Calculated properties

CrHf3N5 (P-6m2) by r2SCAN meta-GGA -> magnetic moment per atom 0.0 μB/atom
Al2O2(CO3) (Pbam) by r2SCAN+rVV10 -> V/N 9 Å^3/atom
Zn3InN3 (P63/mmc) by r2SCAN meta-GGA -> magnetic moment per atom 0.0 μB/atom
WSi2O7 (P2_1) by r2SCAN+rVV10 -> V/N 13 Å^3/atom
K5Sr3Nb4Mo4O24 (C2) by DFT (PBEsol) -> density 5.34 g/cm^3, signed distance to the hull of all other phases (positive above) -7 meV atom⁻¹, N(E_F) 0.26 per eV per atom
MoNi (P4/nmm), (103) surface plane, NSP calculation by r2SCAN meta-GGA -> WF 4.6 eV
TaNb7Mn16Sn8 (Pmm2) by r2SCAN meta-GGA -> formation energy -0.1 eV per atom
Ni11Ir (P-3m1), u: 3.0, double counting: fixed, bands: r2scan, kelvin: 600 by r2SCAN+DMFT at 600 K with U = 3 eV and a fixed double counting, paramagnetic -> PM-state E_gap (DMFT) 0.0 eV, DMFT quasiparticle mass enhancement m*/m_b 1.21, largest PM-state long-lived site magnetic moment along one axis calculated with DMFT 0.22 μB, largest instantaneous local magnetic moment along one axis from DMFT 1.04 μB
lithium chromite (LiCrO2) (Fd-3m) by r2SCAN+U -> magnetic moment per atom 0.0 μB/atom
TiMnSn4 (P6222), double counting: fixed, bands: r2scan, kelvin: 600 by r2SCAN+DMFT at 600 K with a fixed double counting, paramagnetic -> PM-state E_gap (DMFT) 0.0 eV, instantaneous on-site magnetic moment m_inst (DMFT) 3.16 μB
NaFeO3 (Cmcm) by r2SCAN meta-GGA (remark: the magnetic order is undecided) -> largest site-resolved magnetic moment 2.18 μB, spontaneous magnetization 0.00 T, lowest energy among non-FM spin configurations, referenced to FM -1 meV per magnetic atom
LaAlSi (I4_1md) by r2SCAN meta-GGA -> formation energy -0.7 eV per atom
ScHf2N (P3m1) by r2SCAN meta-GGA -> formation energy -1.1 eV per atom
TiTa2O7 (C2/c) by r2SCAN+rVV10 -> magnetic moment per atom 0.0 μB/atom
CdFe2Te4 (I-4) by r2SCAN meta-GGA -> magnetic moment per atom 0.0 μB/atom
KNiO2 (C2/m), double counting: following, kelvin: 600 by PBEsol+DMFT at 600 K, paramagnetic -> paramagnetic DFT+DMFT gap 1.5 eV, largest PM-state long-lived site magnetic moment along one axis calculated with DMFT 1.10 μB, largest instantaneous local magnetic moment along one axis from DMFT 1.35 μB
Hf4Zr3N (P6_322) by r2SCAN meta-GGA -> V/N 20 Å^3/atom
Ca2NI (R-3m) by r2SCAN+rVV10 -> V/N 22 Å^3/atom
P2SeS4 (I-4) by r2SCAN meta-GGA -> shear modulus of elasticity 10 GPa, E 25 GPa
HfZnP (Pm) by r2SCAN+rVV10 -> V/N 17 Å^3/atom
nickel monoselenide (NiSe) (P2_1/c) by r2SCAN meta-GGA -> computed bandgap energy 0.0 eV
AlNbMoO7 (P21) by r2SCAN+rVV10 -> magnetic moment per atom 0.0 μB/atom
NbCrGe (P-62m), double counting: fixed, bands: pbesol, kelvin: 600 by PBEsol+DMFT at 600 K with a fixed double counting, paramagnetic -> PM-state E_gap (DMFT) 0.0 eV, DMFT quasiparticle mass enhancement m*/m_b 2.83, γ per formula unit (DMFT) 22.3 mJ/(mol K²), largest PM-state long-lived site magnetic moment along one axis calculated with DMFT 1.63 μB, largest instantaneous local magnetic moment along one axis from DMFT 2.60 μB
CuNi4Se5 (R3m) by r2SCAN+rVV10 -> V/N 16 Å^3/atom
Cr2CuAs2 (P3m1) by r2SCAN+rVV10 -> formation energy -0.3 eV per atom
orthorhombic Bi2Se3 (Pnma) by G0W0 from r2SCAN (with r2SCAN's spin-orbit coupling added) -> smallest direct bandgap in single-shot GW (G₀W₀) with spin–orbit effects 1.07 eV, lowest direct bandgap relative to the fundamental bandgap (one-shot GW with spin-orbit interaction) 0.00 eV
tellurium disulfide (TeS2) (C2), (310) surface plane by r2SCAN+D4 (remark: may be polar) -> γ_surf 0.2 J/m^2
PaNiAg4 (Cmcm) by r2SCAN meta-GGA -> V/N 18 Å^3/atom
Hf5TiC5 (C2/m) by r2SCAN meta-GGA -> K_0 217 GPa
arsenic(III) selenide (As2Se3) (C2/m), (40-1) surface plane by r2SCAN+D4 -> γ_surf 0.2 J/m^2
LiAl(CO3)2·10H2O (P-1) by HSE06 hybrid DFT -> computed E_g (direct) 7.04 eV
BeB2O4 (I4cm) by the RPA on formation and cohesion (on r2SCAN's orbitals) -> energy of formation from the elements within the RPA -2.69 eV per atom, cohesive energy E_coh from ACFDT-RPA 6.14 eV per atom